formula & space group & method & result \\
\hline
NbCuAu3As3 & Cm & PET-MAD, harmonic, on a structure that the potential relaxed and DFT didn't & lowest optical phonon at Γ (negative if imaginary) by a learned potential 6 cm⁻¹; highest phonon at Γ without the LO shift by a learned potential 285 cm⁻¹; lowest phonon among the waves that double the cell (negative if imaginary) by a learned potential 3 cm⁻¹; most imaginary phonon (negative, or 0 if there is none) by a learned potential 0 cm⁻¹; top of the phonon spectrum by a learned potential 289 cm⁻¹; mean phonon frequency by a learned potential 132 cm⁻¹ \\
Ba3Ru2P4 & Pnma & DFT-r2SCAN & volume 25.7 Å³/atom \\